When an extra Au atom in amorphous W64B20N16 (relaxed from the largest voids, mean over sites) is calculated with r²SCAN (remark: a learned potential made the glass), the electrons lost by Au at the lowest-barrier hop's transition state (Bader analysis) is -0.67 e, the Bader volume of Au at the transition state of the easiest hop is 18.4 Å3, the magnetic moment of Au at the saddle point of the lowest-barrier hop is 0 μB and the nearest-neighbor distance of Au at the saddle point of the lowest-barrier hop is 2.34 Å. When an extra Au atom in organosilicate glass (SiCOH) whose bridges are one-quarter CH2 (for q = 0, averaged over cells with only the lowest-energy site of each counted) is calculated with r²SCAN (remark: the glass is a bond-switching model), the Bader charge of Au is -0.15 e and the M_tot is 1 μB.